When RuTlOCl4 (C2/m) is calculated with rVV10, the lowest zone-center optical phonon frequency (negative if imaginary) is 49.08 cm^-1.
We ran PET-OMat-S (machine-learned potential) on Pd4Au5 (Immm) and found that its lowest zone-center optical phonon frequency (negative if imaginary) is 53.39 cm^-1.